| crystal | space group | functional | average volume per atom [Å^3/atom] |
|---|---|---|---|
| Zn3WN4 | Pmn21 | r2SCAN meta-GGA | 12.2 |
| orthorhombic Cd<sub>2</sub>ZnTe<sub>3</sub> | Imm2, no. 44 | r2SCAN+rVV10 | 32.3 |